Computed values

orthorhombic Cu₂GeSe₃ was studied in PBE+D3(BJ), where its near-Fermi-level density of states (DOS, window half-width ≈ 0.4 eV) equals 0.224 states/eV per atom.

InVSe₄ in P2₁/c (uniaxial [010] strain of -1%) was studied in DFT (LDA), where its near-Fermi-level density of states (DOS, window half-width ≈ 0.4 eV) equals 0.548 states/eV per atom, its spin polarization near EF equals 12.83 % and its largest single-site spin moment (m_max) equals 1.680 Bohr magnetons.

Within DFT-PBEsol, SnVSe₄ in Pc is found to have a near-Fermi-level density of states (DOS, window half-width ≈ 0.4 eV) of 0.456 states/eV per atom, a spin polarization near EF of 56.32 % and a largest single-site spin moment (m_max) of 1.151 Bohr magnetons.

RbAgCuBr₄ in P4₂/mmc (biaxially strained by +1% in the (100) plane) was studied in RPBE, where its near-Fermi-level density of states (DOS, window half-width ≈ 0.4 eV) equals 0.309 states/eV per atom, its E_strain equals 0.470 meV atom⁻¹ and its mean in-plane normal stress in the tension-positive convention equals 0.205 GPa.

TaMnFe4 in P63mc was studied in DFT-PBEsol, where its near-Fermi-level density of states (DOS, window half-width ≈ 0.4 eV) equals 1.228 states/eV per atom, its spin polarization near EF equals -7.84 % and its largest single-site spin moment (m_max) equals 3.000 Bohr magnetons.

Within DFT-PBE, Ta₂Si₂CGe₃ in Cmm2 (lattice fixed to that of Pb₂Si₂CGe₃) is found to have a near-Fermi-level density of states (DOS, window half-width ≈ 0.4 eV) of 0.569 states/eV per atom.

CoNi4Si10 in R-3m (-0.75% uniaxial strain along [0001]) was studied in DFT (r2SCAN), where its near-Fermi-level density of states (DOS, window half-width ≈ 0.4 eV) equals 0.196 states/eV per atom, its E_strain equals 0.640 meV atom⁻¹ and its longitudinal stress in uniaxial tension (+) or compression (−) equals -2.258 GPa.

Hf₃W₃CN₅ in P3m1 was studied in DFT-PBE, where its near-Fermi-level density of states (DOS, window half-width ≈ 0.4 eV) equals 0.423 states/eV per atom.